Simulation summary

SevenNet-l3i5 (machine-learned potential) run on Nb-Ni-Cu-Al compound NbNiCuAl (P-6m2) finished: formation energy = -0.29 eV atom⁻¹
PBEsol run on Sr2YFeO6 (strontium yttrium iron oxide) (Fm-3m) (remark: not the ground state) finished: formation energy = -2.55 eV atom⁻¹
optB88-vdW run on AuCd2GaTe4 (gold cadmium gallium telluride) (I-42m) finished: formation energy = -0.28 eV atom⁻¹
r2SCAN run on Mg-Sc-Ag compound Mg2ScAg (F-43m) finished: formation energy = -0.15 eV atom⁻¹